Simulation summary

Task: estimate the PBEsol+D3(BJ) result for a sheet of In$_{3}$Se$_{4}$ (space group R$\bar{3}$m) (2-layer) (remark: doubtful).
Answer: vacuum work function 5.06 eV

Task: estimate the BEEF-vdW result for the (010) surface of Zr6FeCo5 (space group Cmmm) (13.3 Å film).
Answer: D(E) averaged from about 0.2 eV below to about 0.2 eV above E$_{F}$ 0.805 states/eV per atom, spin polarisation of the electronic states near the Fermi level 17.81 % and largest atomic spin magnetic moment 1.066 Bohr magnetons

Task: estimate the DFT-LDA result for Zn replacing Hg in HHgOF (space group P2$_{1}$2$_{1}$2$_{1}$) (sublattice concentration 1/8) (remark: doubtful: it includes the strain energy of another functional's geometry).
Answer: substitutional energy -2.25 eV

Task: estimate the r2SCAN+SOC result for the (001) surface of NbW (space group P4/nmm) (film 19.4 angstroms in thickness).
Answer: theoretical E$_{g}$ 0.00 eV